We ran rev-vdW-DF2 on molecularly adsorbed H(acac) on Ru(0001) (Hacac: acetylacetone (enol)) and found that its minimum bond length from adsorbed-species carbon to surface ruthenium is 2.19 Å, its minimum bond length from adsorbed-species oxygen to surface ruthenium is 2.05 Å, its d_max(C-C) within the adsorbate is 1.52 Å and its longest C-O bond length in the adsorbate is 1.43 Å.